Calculated properties

[r2SCAN meta-GGA] Ba2MgCd4Al3 (space group P-4m2): DOS within ~0.2 eV of EF = 0.560 states/eV per atom
[optB88-vdW] WCu5 (space group P-62m), on the lattice of WNi5: DOS within ~0.2 eV of EF = 0.333 states/eV per atom
[mBEEF] Ni6CoAl (space group P4/mmm): DOS within ~0.2 eV of EF = 0.872 states/eV per atom, spin polarization near the Fermi level = -72.71 %, maximum atom-resolved spin moment = 1.978 Bohr magnetons
[OFR2] In3PAs2 (space group P4/mmm), on the lattice of In3PSb2: DOS within ~0.2 eV of EF = 0.688 states/eV per atom